Calculated properties

Crystal	Space group	Functional	VRH shear modulus G [GPa]	Young's modulus (Voigt–Reuss–Hill average) [GPa]	Highest phonon frequency at q = 0 for the cell used in the calculation [cm-1]	Mixing energy relative to TiNi₄Ga and NbNi₄Ga in the C2/m structure [meV atom⁻¹]	Poisson's ratio (Voigt–Reuss–Hill average)	Polycrystalline longitudinal elastic wave velocity vl [km/s]
intermetallic TiNbNi₈Ga₂	P-1	PBEsol	68.66	184.9	330.5	-0.479	0.347	5.771